Computed values

the reaction Ru(acac)2(CO)* → Ru(acac)(CO)* + acac* on Ru(0001) (acac: acetylacetonate) was studied in optB88-vdW//rev-vdW-DF2 (remark: the same calculation in rev-vdW-DF2 missed its lab check), where its activation barrier from the adsorbed reactant equals 0.45 eV.
Within optB88-vdW//rev-vdW-DF2, CH3NC(CH3)NCH2* → CH3NC(CH3)NCH* + H* on Al/Rh-terminated RhAl(110) (remark: the same calculation in rev-vdW-DF2 missed its lab check) is found to have an activation barrier from the adsorbed reactant of 0.83 eV and an energy of the transition state relative to the gas-phase reactant of -1.78 eV.
C2H4* → CH2CH* + H* on Mo(110) was studied in rev-vdW-DF2 (remark: this method missed its lab check), where its activation barrier from the adsorbed reactant equals 0.44 eV and its energy of the transition state relative to the gas-phase reactant equals -1.36 eV.
the reaction CpH* → (Cp)* + H* on Rh(111) precovered with 7.9 CO per nm² (in-plane cell area 1.01 nm²) was studied in r²SCAN+rVV10//rev-vdW-DF2 (remark: the same calculation in rev-vdW-DF2 missed its lab check on clean surfaces' barriers; the slab's lower magnetic state isn't used), where its activation barrier from the adsorbed reactant equals 0.24 eV, its reverse activation barrier from the separately adsorbed products equals 0.82 eV and its energy of the transition state less that on the clean surface, both relative to the gas equals 0.24 eV.